DFT results

Task: estimate the r2SCAN+rVV10 result for the reaction C4H9S* + H2 → BuSH + H* at a full inhibitor layer of butanethiol (bound by BuSH → C4H9S* + H*; 5.1 per nm²) on clean C54-TiSi<sub>2</sub>(001) (in-plane cell area 1.57 nm²) (remark: the slab has a lower form).
Answer: d<sub>TS</sub>(H–S) of the bond formed in the reaction 1.70 Å, transition-state distance of the cleaved H-H bond 0.92 Å, S–Si separation at the saddle point for the bond that breaks 3.23 Å, S–Ti separation at the saddle point for the bond that breaks 2.47 Å, TS imaginary frequency (lower bound) 266 cm-1 and zero-point energy correction to the transition-state energy relative to the separated reactants 0.05 eV